DFT results

| crystal | system | method | N 2p component of the MO hosting the attached electron after anion rearrangement [%] | Cu 3d component of the MO hosting the attached electron after anion rearrangement [%] | C 2p component of the MO hosting the attached electron after anion rearrangement [%] | r.m.s. radius of the captured electron's orbital in the anion after structural rearrangement [Å] |
|---|---|---|---|---|---|---|
| gaseous Cu(OH)(iPr-amd) | name: (N,N'-diisopropylacetamidinato)(hydroxo)copper | ωB97M-V//ωB97X-D3(BJ) | 71 | 19 | 5 | 2.1 |